First-principles data

Calculations on a carbon interstitial (C_i) in hexagonal GaN with DD-RSH-CAM (remark: a lower state may be missing; this method missed its lab check) yield a transition level above valence band (0/-1) of 3.47 eV and a transition level below conduction band (0/-1) of 0.17 eV.

With r²SCAN+rVV10 with HSE06 band edges, we obtain for a chromium interstitial (Cr_i) in trigonal Te (remark: an unsure finite-size correction; a lower state may be missing; spin-orbit coupling matters here, and is left out; less sure for a partly filled d or f shell; a charge may not be stable; this method missed its lab check) a transition level above valence band (+2/+1) of 0.17 eV and a transition level below conduction band (+2/+1) of 0.44 eV.

Calculations on zirconium-site titanium (Ti_Zr) in baddeleyite (ZrO2) (lowest formation energy configuration for each q) with r²SCAN (remark: not checked against measurements) yield a transition level above valence band (0/-1) of 3.33 eV, a pressure coefficient of the transition level's height above the valence band (0/-1) of 23 meV/GPa and a pressure coefficient of the transition level's depth below the conduction band (0/-1) of -22 meV/GPa.

Calculations on sulfur-site tin (Sn_S) in CdI2-type HfS2 with DD-RSH-CAM (remark: not converged with the cell's size) yield a transition level above valence band (+4/+2) of 1.47 eV and a transition level below conduction band (+4/+2) of 0.58 eV.

Calculations on substitutional Mg on the B site (Mg_B) in freestanding monolayer h-BN with rev-vdW-DF2 (remark: such values missed their lab check) yield a transition level above valence band (+1/0) of -0.38 eV, a transition level relative to the vacuum level (+1/0) of -6.35 eV, a transition level above valence band (0/-1) of 1.44 eV and a transition level relative to the vacuum level (0/-1) of -4.53 eV.

With HSE, we obtain for Al on Ga's site next to interstitial O in beta-Ga2O3 [C2/m] (in its lowest form at each charge) (remark: not checked against measurements) a transition level above valence band (+1/0) of 1.47 eV, a pressure coefficient of the transition level's height above the valence band (+1/0) of -7 meV/GPa and a pressure coefficient of the transition level's depth below the conduction band (+1/0) of 53 meV/GPa.

Calculations on In on Sn's site in free-standing monolayer 1T-SnSe2 with rev-vdW-DF2 (remark: such values missed their lab check) yield a transition level above valence band (+1/-1) of 0.25 eV, a transition level below conduction band (+1/-1) of 0.46 eV and a transition level relative to the vacuum level (+1/-1) of -5.93 eV.

Calculations on interstitial C in zinc-blende ZnSe [F-43m] with HSE (remark: a lower state may be missing; a charge may not be stable; the host's gap may be too narrow; this method missed its lab check) yield a transition level above valence band (+3/+2) of 0.01 eV and a transition level below conduction band (+3/+2) of 2.41 eV.

Calculations on an arsenic interstitial (As_i) in alpha-GeTe [R3m] with HSE (remark: a lower state may be missing; spin-orbit coupling matters here, and is left out; may be too deep; this method missed its lab check) yield a transition level above valence band (0/-1) of 0.26 eV and a transition level below conduction band (0/-1) of 0.47 eV.

Calculations on hafnium-site rhenium (Re_Hf) in baddeleyite-type HfO2 (total magnetization (μB): 1 for q = -4, 0 for q = -5) with HSE (remark: an unsure charge correction) yield a transition level above valence band (-4/-5) of 5.11 eV and a transition level below conduction band (-4/-5) of 0.61 eV.

Calculations on Li on Al's site in wurtzite AlN [P63mc] with HSE (remark: a charge may not be stable; the host's gap may be too narrow) yield a transition level above valence band (+4/0) of 0.24 eV and a transition level below conduction band (+4/0) of 5.36 eV.

With rev-vdW-DF2, we obtain for W-substitutional Nb in freestanding ML WSi2N4 (remark: a carrier spreads over the cell; such values missed their lab check) a transition level above valence band (0/-1) of 0.44 eV, a transition level below conduction band (0/-1) of 1.64 eV and a transition level relative to the vacuum level (0/-1) of -4.91 eV.

With dielectric-dependent range-separated hybrid r²SCAN, we obtain for Ni adatom on freestanding monolayer 1T-SnS2 (remark: such values missed their lab check) a transition level above valence band (+1/0) of 2.04 eV, a transition level below conduction band (+1/0) of 1.55 eV, a transition level relative to the vacuum level (+1/0) of -5.99 eV, a transition level above valence band (0/-1) of 3.32 eV, a transition level below conduction band (0/-1) of 0.27 eV and a transition level relative to the vacuum level (0/-1) of -4.71 eV.

Experiment gives Ge (Fd-3m) a defect level below the conduction band of 0.012 eV (for P, shallow donor). With DD-RSH-CAM + a hydrogenic model with r²SCAN's band mass, we obtain for phosphorus on a lattice site (P_Ge) in diamond-cubic Ge (remark: an unsure finite-size correction; spin-orbit coupling matters here, and is left out; too shallow, from the light mass at Γ; not converged with the cell's size; this method missed its lab check) a transition level above valence band (+1/0) of 0.71 eV and a transition level below conduction band (+1/0) of 0.00 eV.

With r²SCAN with HSE06 band edges, we obtain for boron-site zirconium (Zr_B) in Al7BN8 [Cm] (ordered alloy) (remark: less sure for a partly filled d or f shell; the host's gap may be too narrow; this method missed its lab check) a transition level above valence band (+1/0) of 4.24 eV and a transition level below conduction band (+1/0) of 0.84 eV.

With r²SCAN with HSE06 band edges, we obtain for Sb on Ga's site in GaAl7N8 [Cm] (an ordered alloy) (remark: an unsure finite-size correction; a charge may not be stable; the host's gap may be too narrow) a transition level above valence band (+2/+1) of 3.12 eV and a transition level below conduction band (+2/+1) of 2.11 eV.